Compound; Symmetry; Case; Method; Remark; Result
Ba2V1.5As0.5O7; P-1; random alloy; HSE06; -; calculated band gap 5.18 eV
rhombohedral ScY3O6; R-3, No. 148; O self-interstitial; r²SCAN with HSE06 band edges; -; "ZPL position for electron capture by a center of charge 0 3.36 eV; relaxation energy E_rel (electron capture, initial charge 0) 3.42 eV"
cubic Sn4Ir4Sr3(100) surface; I-43m, No. 217; terminated by a half-occupied layer of Sr over 2 Ir; r2SCAN; -; "mean surface excess energy per unit area 1.20 J m⁻²; mean tensile surface stress τ (in-plane average) 0.2 N/m"
bixbyite yttrium sesquioxide; -; vacancy-assisted diffusion of substitutional N on O sites, q=+1; r2SCAN; this method missed its lab check; energy barrier for migration in three dimensions 1.46 eV
monoclinic Tc2MnO8; C2/m, No. 12; -; r²SCAN+rVV10; -; mean atomic volume 14.1 Å^3/atom
tetragonal CdMgTe2(100) surface; P-4m2, No. 115; terminated by MgTe over CdTe, from the bulk band edges; HSE06; -; E_vac − E_VBM 5.98 eV
V2Te2O9; P21/c; O vacancy, site 4e at 0.19 0.64 0.95, in the growth that favours it most; r²SCAN with HSE06 band edges; further charges may be stable; E_form (EF at midgap) -0.27 eV
monoclinic CaSr2I6; C2/m, No. 12; -; r²SCAN+rVV10; -; "nearest-neighbour Ca–I distance 3.14 Å; nearest-neighbour Sr–I distance 3.27 Å"